Calculated properties

crystal, space group, case, theory, remark, surface formation energy [J/m²]
Al2CS (11-20), R3m, 6.9 Å thick, DFT (PBE), -, 1.2
LaYSi (1 0 0), I4/mmm, 8.9 Å thick, optB88-vdW, doubtful: it includes the strain energy of another functional's geometry, 1.1